With HISS, we obtain for an N vacancy near the interface of SiO2 on Si3N4 (0.3 Å into the amorphous Si3N4 from interface 2, at a site bonded to 3 Si) (remark: one site in one model; shallow levels aren't counted) a stable charge state at the VBM of amorphous Si3N4 of 1 e and a q(EF = E_CBM), a-Si3N4 of -1 e.